First-principles data

1. InGaZnO4 (P2/m), Al–O defect pair (Al_Ga–O_i), no cation disorder, net spin moment 1 μB in charge state -1 and 0 μB in charge state -2, charge state -2 being a metastable configuration: DFT (r2SCAN) (remark: one charge is never the lowest (negative U); the pair isn't bound at some charges; one vibration describes it poorly; such values missed their lab check) Huang–Rhys factor in charge state -1, starting from the geometry of charge state -2 38, energy of the effective phonon mode at charge -1, 1D configuration coordinate for the -1/-2 transition 20 meV, Huang–Rhys factor in charge state -2, starting from the geometry of charge state -1 48, energy of the effective phonon mode at charge -2, 1D configuration coordinate for the -1/-2 transition 29 meV, emission FWHM at 0 K for hole capture in charge state -2 0.35 eV
2. GaN(10-10), with one OH on each top Ga and one H on each top N, after replacing 6.1 OH per nm² by Cl, 0.99 nm² cell: r2SCAN+rVV10 (remark: from a provisional projection) mean ICOHP per Cl-Ga bond, added Cl with 1 Ga neighbors -7.09 eV, mean Cl-Ga bond order (ICOBI) for added Cl bonded to 1 Ga 0.89
3. TiN(111) slab capped by a complete O plane in place of the next N plane, with one O–H bond per three capping O atoms, Ta atom (bonded to H and 5 Cl) of intact adsorbed TaCl5, surface coverage 1.08 nm⁻²: r2SCAN on r2SCAN+rVV10 geometries (remark: an idealized termination; a bond of the surface opens) Bader charge on Ta in the ground state 2.44 e, net Bader charge of the core-ionized tantalum atom, core-hole charge included 1.94 e, ΔN_Bader of the adsorbate (core-hole state minus ground state, overestimates charge transfer) 1.14
4. Si, Au–Mn defect pair (Au_Si–Mn_i), charge +1, spin 3/2, about C3v symmetry, nucleus: Si with 4 Si at 2.35 to 2.37 Å, 6.08 Å from the atom with the most spin, mean of 6 alike: DD-PBE0 on HSE06 geometries (remark: may be spin-contaminated; sensitive to the k-mesh; the isotropic part lacks core polarization) isotropic hyperfine interaction with the ²⁹Si nucleus 3.75 MHz, anisotropic ²⁹Si hyperfine constant b (A∥ = a + 2b) 1.10 MHz
5. CHF3 adsorbed at the hydroxylated (111) facet of bixbyite-structured In2O3 bearing 3.4 bridging OH groups per nm², coverage 0.56 × 10¹⁴ cm⁻², molecular state: RPBE-D3//r2SCAN+rVV10 (remark: not checked against measurements) E_slab+ads − E_slab − E_ads,free -0.41 eV
6. MoF5* → MoF4* + F* on Si-terminated tetragonal MoSi2(112) with 16.9 preadsorbed Si atoms/nm², surface cell area 1.24 nm²: optB88-vdW//rev-vdW-DF2 (remark: the same calculation in rev-vdW-DF2 missed its lab check on clean surfaces' barriers; the surface itself rearranges; the layer rearranges into a lower form than its reference; an adsorbed state may be short-lived; a ligand has nearly left the adsorbed molecule; the layer has a lower arrangement that the search missed; counts from the reactant's rearranged layer; no saddle, as the path falls straight to the products) maximum energy along the proposed reaction path, relative to the adsorbed reactant 0.02 eV
7. non-polar orthorhombic HfO2 (space group Pbcn) co-doped with 3.12 cat.% Ba and 6.25 cat.% Ta, 0 GPa, Hf29Ta2BaO64 quasirandom supercell, single configuration: DFT (r2SCAN) (remark: not checked against measurements) calculated band-gap energy (counting any defect levels) 4.43 eV
8. decomposition of surface-bound RuOF4 to surface-bound RuF4 and O on Ru(0001) with 13.8 coadsorbed Al atoms per nm², surface cell area 1.02 nm²: harmonic transition-state theory on r2SCAN+rVV10//rev-vdW-DF2 (remark: the same calculation in rev-vdW-DF2 missed its lab check on clean surfaces' barriers; no saddle, as the path falls straight to the products; may be too fast, as any rise to the separated fragments isn't counted; further bonds break past the saddle) log10 of the reaction probability per incident gas molecule at 300 °C 0.0
9. gas-phase reaction of Ta(N(CH3)2)5 with SiH2Cl2 to form Ta(N(CH3)2)4(SiHCl2) and HN(CH3)2: r2SCAN-D4//ωB97X-D3(BJ) (remark: not checked against measurements) TS enthalpy at 298 K relative to separated reactants (singlet pathway, step 1 of 2) 56.0 kJ/mol
10. TiB2 (P6/mmm), F bound to the B vacancy, 3 Ti and 4 B around the fluorine atom: PBEsol on rescaled r2SCAN geometries (remark: not checked against measurements) vacancy trapping energy of interstitial fluorine neglecting zero-point energy (positive when trapping is favorable) 3.46 eV, vacancy trap binding energy for the fluorine interstitial (attraction positive, r2SCAN ZPVE included) 3.47 eV
11. splitting of surface-bound SiH2I2 into adsorbed SiH2I and one iodine adatom on the silicon-terminated (112) face of tetragonal WSi2 precovered with 12.9 oxygen atoms per square nanometer, surface cell area 1.24 nm²: harmonic transition-state theory on r2SCAN+rVV10//rev-vdW-DF2 (remark: the same calculation in rev-vdW-DF2 missed its lab check on clean surfaces' barriers; the surface itself rearranges; may include a further rebuilding of the surface; only an estimate, as no saddle converged) common logarithm of the rate constant of the back reaction in s⁻¹ per site, at 300 °C and unit coverages -1.5, decadic logarithm of the reactive sticking coefficient at 300 °C in the absence of blocking by the layer -11.4
12. In vacancy close to the interface between Al2O3 and the In-terminated InP(001) surface, 3.5 Å deep in InP, measured from interface 1 (upper cation-terminated (001) face of InP against Al2O3), 4 P neighbours: TASK (remark: one site in one model; the defect moves or rebonds away from this site; includes a wider rearrangement of the stack; the same calculation in HSE06 missed its lab check) Hubbard U of the defect level, U_eff, with q = 0 as the middle charge state -0.22 eV, Hubbard U of the defect level, U_eff, with q = -1 as the middle charge state -0.07 eV
13. O2(a) → 2 O(a) over Rh(211) predosed with O to 7.5 atoms/nm², surface cell area 1.07 nm²: RPBE//rev-vdW-DF2 (remark: not checked against measurements; an adsorbed state may be short-lived) reaction energy for separately adsorbed reactants and products -1.16 eV
14. 4H-SiC (P6_3mc), vanadium-on-Si substitution paired with a vacant C site, C at the h site, Si at the k site, total moment 0 μB for q = -1 and 1 μB for q = -2, metastable geometry for q = -1: HISS (remark: may be a broken-symmetry spin state; such values missed their lab check) Eem for electron capture at q = -1 (vertical, if radiative) 0.55 eV, E_opt (vertical), electron photoionization to the conduction band from charge -2 1.59 eV, photon energy of vertical emission on hole capture at charge -2, if radiative 2.09 eV, vertical optical ionization energy, hole to the valence band, initial charge state -1 3.13 eV
15. the first transition state in the aqueous cleavage of the Si-O bond of Si(CH3)2(OH)-OSi(OH)3 (a cluster model of a low-k organosilicate) by HF with HCl, 3 further explicit waters, etchant at 1 mol/L, its parts already together, associative path; at this point: Si-F forms and 2 H transfers: B3LYP-D4/C-PCM length of the Si–O bond to the leaving group 1.649 Å, imaginary frequency magnitude 241 cm⁻¹, length of the forming Si–F bond 2.141 Å, ∠(incoming group···central atom–leaving group) 86 degrees
16. Nb_2 cluster on uncovered β-Si3N4(0001), unreacted on the surface: HSE06+D3(BJ)//r2SCAN+rVV10 (remark: the same calculation in r2SCAN+rVV10 missed its lab check; an atom lies within the surface; the surface is metastable, as it has a lower form; the flat form isn't level) energy change on going from the flat-lying to the heaped or upright form -0.34 eV